Task: estimate the r2SCAN-D4//ωB97X-D3(BJ) result for the electron-induced heterolytic dissociation Mo(SiH$_{3}$)F$_{5}$ → MoF$_{5}$⁻ + SiH$_{3}$⁺ in the gas phase (remark: not checked against measurements).
Answer: 0 K thermochemical limit for the reaction 6.50 eV

Task: estimate the B2GP-PLYP-D3(BJ)//ωB97X-D3(BJ) result for the electron-induced heterolytic dissociation Si(SiH$_{3}$)F$_{3}$ → SiF$_{3}$⁻ + SiH$_{3}$⁺ in the gas phase (remark: not checked against measurements).
Answer: 0 K thermochemical limit for the reaction 9.20 eV

Task: estimate the PBE0-D3(BJ)//ωB97X-D3(BJ) result for the gas-phase dissociative ionization e⁻ + SbH2(OEt) → SbH2 + OEt⁺ (rearranged) + 2 e⁻ (remark: not checked against measurements).
Answer: 0 K thermochemical limit for the reaction 8.95 eV

Q: What does r2SCAN-D4//ωB97X-D3(BJ) give for the reaction AsOCl$_{2}$(g) + e⁻ → AsOCl⁺(g) + Cl⁻(g) + e⁻ (remark: not checked against measurements)?
A: The 0 K thermochemical limit for the reaction is 8.56 eV.

Task: estimate the CCSD(T)//ωB97X-D3(BJ) result for the reaction SbOCl(g) + e⁻ → SbCl⁺(g) + O⁻(g) + e⁻ (remark: not checked against measurements).
Answer: 0 K thermochemical limit for the reaction 11.53 eV

Task: estimate the PBE0-D3(BJ)//ωB97X-D3(BJ) result for the gas-phase dissociative electron attachment e⁻ + CuCp(PMe3) → CuCp⁻ + PMe3 (remark: not checked against measurements; a structure keeps a stray imaginary mode).
Answer: 0 K thermochemical limit for the reaction 1.43 eV

Task: estimate the ωB97M-V//ωB97X-D3(BJ) result for the process AcOH(g) + e⁻ → CH$_{2}$C(O)OH⁺(g, rearranged) + H(g) + 2e⁻ (parent molecule: acetic acid).
Answer: 0 K thermochemical limit for the reaction 12.33 eV

Q: What does CCSD(T)//ωB97X-D3(BJ) give for the gas-phase dissociative ionization e⁻ + ZnMe(SMe) → ZnMe⁺ + SMe + 2 e⁻ (remark: not checked against measurements)?
A: The 0 K thermochemical limit for the reaction is 10.72 eV.

Q: What does r2SCAN-D4//ωB97X-D3(BJ) give for the reaction POCl$_{2}$(g) + e⁻ → POCl⁺(g) + Cl⁻(g) + e⁻ (remark: not checked against measurements)?
A: The 0 K thermochemical limit for the reaction is 9.17 eV.

Task: estimate the r2SCAN-D4//ωB97X-D3(BJ) result for the gas-phase dissociative ionization e⁻ + GeF(dmamp) → Ge(dmamp)⁺ + F + 2 e⁻ (dmamp: 1-dimethylamino-2-methyl-2-propoxo) (remark: not checked against measurements).
Answer: 0 K thermochemical limit for the reaction 10.94 eV

Task: estimate the r2SCAN-D4//ωB97X-D3(BJ) result for the gas-phase dissociative ionization e⁻ + SbH2(OMe) → SbH2 + OCH3⁺ (rearranged) + 2 e⁻ (remark: not checked against measurements).
Answer: 0 K thermochemical limit for the reaction 9.94 eV

Task: estimate the r2SCAN-D4//ωB97X-D3(BJ) result for the gas-phase ion-pair formation e⁻ + Ti(OiPr)3 → Ti(OiPr)2⁺ + OiPr⁻ + e⁻ (remark: not checked against measurements).
Answer: 0 K thermochemical limit for the reaction 9.05 eV

Task: estimate the r2SCAN-D4//ωB97X-D3(BJ) result for the gas-phase dissociative electron attachment e⁻ + MoO2Cl2(py) → MoO2Cl2⁻ + pyridine (py: pyridine) (remark: not checked against measurements).
Answer: 0 K thermochemical limit for the reaction -1.62 eV

Task: estimate the r2SCAN-D4//ωB97X-D3(BJ) result for the gas-phase dissociative ionization e⁻ + TiF3(NMe2) → TiF3⁺ + NMe2 + 2 e⁻ (remark: not checked against measurements).
Answer: 0 K thermochemical limit for the reaction 12.32 eV

Q: What does r2SCAN-D4//ωB97X-D3(BJ) give for the gas-phase dissociative ionization e⁻ + AlCl(OSiH3) → AlCl + SiH3O⁺ (rearranged) + 2 e⁻ (remark: not checked against measurements)?
A: The 0 K thermochemical limit for the reaction is 10.22 eV.

Task: estimate the B2GP-PLYP-D3(BJ)//ωB97X-D3(BJ) result for the gas-phase dissociative ionization e⁻ + Ru(allyl)Br(CO) → Ru(allyl)Br⁺ + CO + 2 e⁻ (remark: not checked against measurements; a ground state's spin is unsure).
Answer: 0 K thermochemical limit for the reaction 10.31 eV

Task: estimate the PBE0-D3(BJ)//ωB97X-D3(BJ) result for the gas-phase ion-pair formation e⁻ + SiH2(OEt)2 → SiH(OEt)2⁺ + H⁻ + e⁻ (remark: not checked against measurements).
Answer: 0 K thermochemical limit for the reaction 9.48 eV

Task: estimate the PBE0-D3(BJ)//ωB97X-D3(BJ) result for the gas-phase dissociative ionization e⁻ + ZrF2(OH) → ZrF(OH)⁺ + F + 2 e⁻ (remark: not checked against measurements).
Answer: 0 K thermochemical limit for the reaction 13.46 eV

Task: estimate the B2GP-PLYP-D3(BJ)//ωB97X-D3(BJ) result for the gas-phase dissociative electron attachment e⁻ + MoCp2(NH2) → MoCp2⁻ + NH2 (remark: not checked against measurements).
Answer: 0 K thermochemical limit for the reaction 1.70 eV

Task: estimate the ωB97M-V//ωB97X-D3(BJ) result for the reaction GaH$_{2}$Cl(g) + e⁻ → GaH$_{2}$⁺(g) + Cl⁻(g) + e⁻ (remark: not checked against measurements).
Answer: 0 K thermochemical limit for the reaction 7.93 eV

Q: What does B2GP-PLYP-D3(BJ)//ωB97X-D3(BJ) give for the gas-phase dissociative ionization e⁻ + Y(SH)2 → Y(SH)⁺ + SH + 2 e⁻ (remark: not checked against measurements)?
A: The 0 K thermochemical limit for the reaction is 9.96 eV.

Task: estimate the B2GP-PLYP-D3(BJ)//ωB97X-D3(BJ) result for the gas-phase electron-impact dissociative ionization Ge(SiCl$_{3}$)Cl$_{3}$ + e⁻ → SiCl$_{3}$⁺ + GeCl$_{3}$ + 2e⁻ (remark: not checked against measurements).
Answer: 0 K thermochemical limit for the reaction 10.82 eV

Task: estimate the CCSD(T)//ωB97X-D3(BJ) result for the gas-phase dissociative electron attachment e⁻ + CrI3 → CrI2 + I⁻ (remark: not checked against measurements; some of this molecule's thresholds have a large triples correction).
Answer: 0 K thermochemical limit for the reaction -1.38 eV

Q: What does ωB97M-V//ωB97X-D3(BJ) give for the gas-phase dissociative ionization e⁻ + GeCl4(PMe3) → GeCl3(PMe3)⁺ + Cl + 2 e⁻ (remark: not checked against measurements)?
A: The 0 K thermochemical limit for the reaction is 8.96 eV.

Task: estimate the r2SCAN-D4//ωB97X-D3(BJ) result for the gas-phase ion-pair formation e⁻ + SiMe(OMe) → Si(OMe)⁺ + CH3⁻ + e⁻ (remark: not checked against measurements).
Answer: 0 K thermochemical limit for the reaction 9.42 eV

Task: estimate the r2SCAN-D4//ωB97X-D3(BJ) result for the reaction AlHBr(g) + e⁻ → AlBr⁺(g) + H⁻(g) + e⁻ (remark: not checked against measurements).
Answer: 0 K thermochemical limit for the reaction 9.88 eV

Task: estimate the CCSD(T)//ωB97X-D3(BJ) result for dissociative ionization of gaseous PdO by electron impact to give Pd + O⁺ + 2 e⁻ (remark: not checked against measurements).
Answer: 0 K thermochemical limit for the reaction 15.81 eV

Q: What does PBE0-D3(BJ)//ωB97X-D3(BJ) give for the gas-phase dissociative ionization e⁻ + HfCl(NMe2)2 → Hf(NMe2)2 + Cl⁺ + 2 e⁻ (remark: not checked against measurements)?
A: The 0 K thermochemical limit for the reaction is 18.28 eV.

Task: estimate the PBE0-D3(BJ)//ωB97X-D3(BJ) result for dissociative electron capture by P(NH$_{2}$)$_{2}$ in the gas phase giving P(NH$_{2}$) + NH$_{2}$⁻ (remark: not checked against measurements; a ground state's spin is unsure).
Answer: 0 K thermochemical limit for the reaction 2.73 eV

Q: What does ωB97M-V//ωB97X-D3(BJ) give for the gas-phase dissociative electron attachment e⁻ + tBuF → tBu + F⁻ (parent molecule: tert-butyl fluoride) (remark: not checked against measurements)?
A: The 0 K thermochemical limit for the reaction is 1.64 eV.

Q: What does PBE0-D3(BJ)//ωB97X-D3(BJ) give for the gas-phase dissociative electron attachment e⁻ + GeCl3(OiPr) → GeCl3 + OiPr⁻ (remark: not checked against measurements)?
A: The 0 K thermochemical limit for the reaction is 1.88 eV.

Q: What does CCSD(T)//ωB97X-D3(BJ) give for the process SO$_{2}$Br$_{2}$(g) + e⁻ → SO$_{2}$Br⁺(g, rearranged) + Br(g) + 2e⁻ (remark: not checked against measurements)?
A: The 0 K thermochemical limit for the reaction is 11.47 eV.